CdAlInTe4 [I-4], neutral Al_In, relative to the pure elements, supercell of 35 atoms
functional: MACE-MPA-0+D3(BJ) (machine-learned potential)
formation energy: -0.16 eV

SnGe6Si [P3m1], neutral V_Sn, relative to the pure elements, supercell of 32 atoms
functional: DFT (LDA)
remark: doubtful: it includes the strain energy of another functional's geometry
formation energy: 1.97 eV

chalcopyrite GaAlP2, neutral Ga_Al, relative to the pure elements, supercell of 32 atoms
functional: SevenNet-0 (machine-learned potential)
formation energy: 0.47 eV

Mo6SnS8 [R-3], neutral S vacancy (3-fold site), 30-atom cell, from the pure elements
functional: DFT-PBE
formation energy: 2.67 eV

TaNb3C4 [Pm-3m], neutral V_Nb, relative to the pure elements, supercell of 32 atoms
functional: PW91
remark: doubtful: it includes the strain energy of another functional's geometry
formation energy: 4.27 eV

La2Pd5Au5 [P-3m1], neutral V_Au (8-fold site), relative to the pure elements, supercell of 36 atoms
functional: DFT (r2SCAN)
remark: doubtful: it includes the strain energy of another functional's geometry
formation energy: 1.11 eV

C15 MgCu2, neutral Cu_Mg, 24-atom cell, Mg-rich growth conditions
functional: MACE-MPA-0 (machine-learned potential)
formation energy: 0.99 eV

TiTaRu2 [Fm-3m], neutral H interstitial, 32-atom cell, from the pure elements
functional: DFT-PBE
formation energy: 0.28 eV

BiSbTe2 [P3m1], neutral Te_Sb (site 3 of 3), relative to the pure elements, supercell of 36 atoms
functional: DFT (LDA)
remark: doubtful
formation energy: 0.09 eV

Ta2NbVN4 [Cm], neutral v_Ta (site 1 of 2), relative to the pure elements, supercell of 24 atoms
functional: DFT (LDA)
remark: doubtful: it includes the strain energy of another functional's geometry
formation energy: 4.52 eV

NbWMoSi6 [Imm2], neutral N_i, relative to the pure elements, supercell of 27 atoms
functional: PET-OMat-S (machine-learned potential)
formation energy: 2.07 eV

Ge2SSe, neutral Se_Ge (next to 2 S and 1 Se) in a sheet, relative to the pure elements, supercell of 32 atoms
functional: PET-OMat-S (machine-learned potential)
remark: doubtful: it relaxed to a cell whose proportions differ from the given one's by over 8%
formation energy: 1.44 eV

ZnGeN2 [P3m1], neutral H_i, relative to the pure elements, supercell of 36 atoms
functional: DFT (LDA)
remark: doubtful: it includes the strain energy of another functional's geometry
formation energy: 0.29 eV

CoAl2O4 [Fd-3m], neutral Co_Al, relative to the pure elements, supercell of 28 atoms
functional: DFT (r2SCAN)
remark: doubtful: it includes the strain energy of another functional's geometry
formation energy: 5.74 eV

ZrTiN2 [Amm2], neutral N vacancy (site 2 of 6), 24-atom cell, from the pure elements
functional: DFT (r2SCAN)
formation energy: 3.45 eV

In3GaSe4 [P3m1], neutral V_Ga, relative to the pure elements, supercell of 32 atoms
functional: DFT (LDA)
remark: doubtful: it includes the strain energy of another functional's geometry
formation energy: 2.17 eV

Ga5AlSb6 [P2], neutral Sb_Ga (site 1 of 3), relative to the pure elements, supercell of 24 atoms
functional: LAK
remark: doubtful: it includes the strain energy of another functional's geometry
formation energy: 2.51 eV

Si4Ge3C [P-43m], neutral C_i, relative to the pure elements, supercell of 32 atoms
functional: DFT (r2SCAN)
remark: doubtful: it includes the strain energy of another functional's geometry
formation energy: 1.97 eV

GeSi2O6 [C2], neutral V_Ge, relative to the pure elements, supercell of 36 atoms
functional: DFT (LDA)
remark: doubtful: it includes the strain energy of another functional's geometry
formation energy: 13.07 eV

Hf2NbN3 [Immm], neutral H_i, relative to the pure elements, supercell of 30 atoms
functional: DFT-PBEsol
formation energy: 1.48 eV

Ge11Si [P3m1], neutral Cu interstitial, 36-atom cell, Ge-rich
functional: PET-OMat-S (machine-learned potential)
formation energy: 1.31 eV

Ba2LaTaO6 [R-3], neutral Ta_i, relative to the pure elements, supercell of 30 atoms
functional: DFT (r2SCAN)
formation energy: 6.04 eV

Y2GaInN4 [R-3m], neutral Y_i, relative to the pure elements, supercell of 32 atoms
functional: DFT-PBEsol
formation energy: 1.07 eV

Ta5Si3 [Fmmm], neutral Ta vacancy (11-fold site), 32-atom cell, Si-rich
functional: DFT-PBEsol
remark: doubtful
formation energy: 2.20 eV